According to BEEF-vdW, K2RhO2F (P-3m1) has an E_form of -1.64 eV per atom.

At the vdW-DF-cx level, HgCN2 (P21/c) shows a theoretical energy band gap of 1.96 eV.